Calculated properties

Crystal & Case & Method & Remark & Result \\
\hline
reaction Si(SiH3)F2-SiH3 + NH3 (Si-Si cleavage, aqueous, Si cluster model) & 1 M etchant, 3 more waters treated explicitly, associative channel & ωB97M-V/C-PCM//B3LYP-D4 & this method missed its lab check & Gibbs energy of the reactant complex relative to the separated reactants (25 °C) 23.2 kJ/mol; Gibbs energy of the first transition state relative to the separated reactants (Si-N forms and Si-O forms, 25 °C) 63.8 kJ/mol; Gibbs energy of the first intermediate relative to the separated reactants (adduct, 25 °C) 41.4 kJ/mol; Gibbs energy of the second transition state relative to the separated reactants (Si-Si breaks, 25 °C) 97.1 kJ/mol; Gibbs energy of the second intermediate relative to the separated reactants (with the bond broken and a new group on the center, 25 °C) 88.6 kJ/mol; Gibbs energy of the product complex relative to the separated reactants (25 °C) -100.9 kJ/mol \\
the aqueous cleavage of the Si-O bond of Si(OH)2-O in the ring Si(OH)2O(SiH2O)2 (a cluster model of strained SiO2) by acid hydrolysis with H3O⁺ & 3 further explicit waters, etchant at 1 mol/L, associative path & ωB97M-V/SMD//B3LYP-D4 & this method missed its lab check; probably too high, as the hydronium must stay beside the bond & Gibbs energy of the reactant complex relative to the separated reactants (25 °C) 34.0 kJ/mol; Gibbs energy of the first intermediate relative to the separated reactants (adduct, 25 °C) 70.7 kJ/mol; Gibbs energy of the second intermediate relative to the separated reactants (adduct, 25 °C) 93.7 kJ/mol; Gibbs energy of the product complex relative to the separated reactants (25 °C) 37.3 kJ/mol \\
the aqueous cleavage of the Si-Si bond of Si(SiH3)(PH2)(OH)-SiH3 (a cluster model of silicon with phosphorus) by F⁻ & 3 further explicit waters, etchant at 1 mol/L, associative path & PBE0-D3(BJ)/SMD//B3LYP-D4 & this method missed its lab check & Gibbs energy of the reactant complex relative to the separated reactants (25 °C) 20.6 kJ/mol; Gibbs energy of the first transition state relative to the separated reactants (Si-F forms, 25 °C) 47.4 kJ/mol; Gibbs energy of the first intermediate relative to the separated reactants (adduct, 25 °C) 34.5 kJ/mol; Gibbs energy of the second transition state relative to the separated reactants (Si-Si breaks, 25 °C) 73.5 kJ/mol; Gibbs energy of the second intermediate relative to the separated reactants (with the bond broken and a new group on the center, 25 °C) 54.3 kJ/mol; Gibbs energy of the third transition state relative to the separated reactants (H transfer, 25 °C) 54.8 kJ/mol \\
aqueous cleavage of the Si-C bond of Si(CH2SiH3)(OH)2-CH2SiH3 (a cluster model of SiC or SiCO) by water (helped by H2PO4⁻) & 3 more waters included explicitly, 1 mol dm⁻³ etchant, proceeds dissociatively & r2SCAN-D4/SMD//B3LYP-D4 & this method missed its lab check & Gibbs energy of the reactant complex relative to the separated reactants (25 °C) 6.6 kJ/mol; Gibbs energy of the first transition state relative to the separated reactants (Si-C breaks and 2 H transfers, 25 °C) 133.5 kJ/mol; Gibbs energy of the intermediate relative to the separated reactants (with the bond broken and nothing in its place, 25 °C) 93.6 kJ/mol; Gibbs energy of the product complex relative to the separated reactants (25 °C) -80.9 kJ/mol \\